| compound | symmetry | case | functional | remark | result |
|---|---|---|---|---|---|
| Sr₂MgZn | P4/mmm | - | rev-vdW-DF2 | - | calculated band gap 0.00 eV |
| Co6Hf2ZrSi6 | Fmmm | - | r²SCAN | - | a-axis lattice constant 5.242 Å; length of lattice vector b 9.563 Å; cell parameter along the c axis 15.73 Å |
| 9R-BaRuO₃ | - | Co substituting for Ru (CoRu) (site 1 of 2), doped with 11.1% cobalt | r²SCAN | - | average DOS within approximately ±0.4 eV of the Fermi level 0.580 states/eV per atom |
| FeCo2 | P4/mmm | neutral Co vacancy (next to 8 Fe), 24-atom cell | SOGGA | - | average DOS within approximately ±0.4 eV of the Fermi level 1.081 states/eV per atom; spin polarization near the Fermi level -71.12 %; total spin magnetic moment of the cell 48.08 μB; maximum local spin moment 2.762 μB |
| Ti3Co2Al3 | P-62m | - | PET-OMat-S (machine-learned potential) | - | bulk modulus K 129 GPa |
| IrAl₃ | Pnma | (100) face, d_slab = 10.6 Å | HSE06 | doubtful: it includes the strain energy of another functional's geometry | specific surface energy 2.19 J m-2 |
| MgRuO4 | P2/c | (001) surface, 12.6 Å film | BEEF-vdW | - | average DOS within approximately ±0.2 eV of the Fermi level 0.662 states/eV per atom |
| Nb3WMo2 | - | (010) film, about 8 Å thick ({100} on the underlying tetragonal axes), with Re for the outermost Mo | r²SCAN | - | electron work function 3.87 eV |